DFT results

GaAl2As2Bi [P3m1] by PBEsol => V/N 26 A^3/atom
cubic CoZrF6 [Fm-3m] by r²SCAN (remark: doubtful: the run may have ended in a false, metastable or unconverged electronic or spin state) => D(E) averaged from about 0.2 eV below to about 0.2 eV above E_F 0.961 states/eV per atom
MgPb₄S₃Se₂ [Cm], strained +3% in shear between [001] and [010] by mBJ => CBM effective mass 0.28 mₑ
SbB₃N₄ [Pmm2], P = 1.5 GPa by WC => D(E) averaged from about 0.4 eV below to about 0.4 eV above E_F 0.098 states/eV per atom
B2 W₀.₅Mo₀.₅, biaxially strained by +1.5% in the (001) plane, cell otherwise fixed by EAM (force field) (remark: without LO-TO splitting) => highest optical phonon frequency at Γ 184 1/cm
LaScO₃ [P3m1] by MACE-MPA-0+D3(BJ) (machine-learned potential) (remark: without LO-TO splitting) => highest optical phonon frequency at Γ 566 1/cm
TaZn2 [Fd-3m], -1% uniaxial strain along [111] by PBEsol => N(E_F) 0.363 states/eV per atom, strain energy per atom 1.187 meV atom⁻¹, uniaxial stress (+ tensile, − compressive) -2.657 GPa
ordered W₀.₅Mo₀.₅Al₅ [P312] by RPBE+SOC => V/N 16 A^3/atom
PtNiSi₂ [Pmn2₁] by AM05 => V/N 13 A^3/atom
Ge₂SiC [P3m1], P = 8 GPa by LDA (remark: doubtful) => D(E) averaged from about 0.2 eV below to about 0.2 eV above E_F 0.267 states/eV per atom
ordered Sn₀.₂₅Ge₀.₂₅Si₀.₅O₂ [Immm] by rigid-ion Morse (force field) => V/N 9 A^3/atom
Hf₂ZrCN₂ [C2/m], ordered Immm structure by PBEsol => D_calc 11.46 g/cm3, average nearest-neighbor distance 2.267 Å
ordered SnS₀.₅Se₀.₅, two-dimensional structure, with the lattice vectors of Ge₂SSe by PBEsol => ionisation energy 4.2 eV
CoNiAl₂ [P2₁], uniaxial strain ∥ [100]: -3%, transverse dimensions constant by r²SCAN => average nearest-neighbor distance 2.351 Å, shortest Al–X distance (X in the first shell) 2.338 Å, distance from Al to its farthest first-shell neighbor 2.855 Å
ordered Ga₀.₂₅Al₀.₇₅P [Cm] by HSE06@PBE => calculated smallest direct gap 2.643 eV
PdPt2Ni [Pmmm], on the lattice of CoPt2Ni by PBE => D(E) averaged from about 0.2 eV below to about 0.2 eV above E_F 1.566 states/eV per atom, mean Fermi velocity ⟨v_F⟩ 2.774 10⁵ m/s, spin polarisation of the electronic states near the Fermi level -25.56 %, largest on-site spin moment 0.684 μ_B